Formula  Symmetry  Method  Remark  Result  experimental value
V2O3 (vanadium(III) oxide)  No. 73  r2SCAN+U  -  theoretical Kane energy of the transition across the least direct gap 0.00 eV; theoretical height of the onset of absorption above the band gap 0.29 eV; birefringence at 589 nm 0.133; refractive index at 589 nm 2.37  -
MnGa2GeN4  No. 121  r2SCAN+rVV10  -  density 5.80 g/cm³; energy above competing phases 40 meV/atom; cohesive energy 4.65 eV/atom  -
Ba2Ta5Nb10O32  No. 146  r²SCAN  -  bulk modulus 142 GPa  -
Li4Sr3Ge2N6  No. 12  r2SCAN with the gap of HSE06, with independent particles  -  film's extinction coefficient k at 193 nm 1.16; film's refractive index n at 193 nm 2.31  -
BaAg9  C2/m  GGA-PBEsol  -  shear modulus 19 GPa; Young's modulus 53 GPa  -
K2Si4O9  C2/m  r²SCAN  -  density 2.38 g/cm³; energy above competing phases 26 meV/atom; cohesive energy 5.90 eV/atom  K2Si4O9 (phase not stated): density 2.335 g/cm³
SnTaS2  P63/mmc  r2SCAN+rVV10, for the best-conducting or the mean polarisation  above a zero of ε1 at 2.46 eV that is too damped to count  energy of the lowest plasmon for the best-conducting or the mean polarisation 19.98 eV  -
PtVO4  P21/m  r2SCAN+U  -  theoretical least direct gap 0.82 eV  -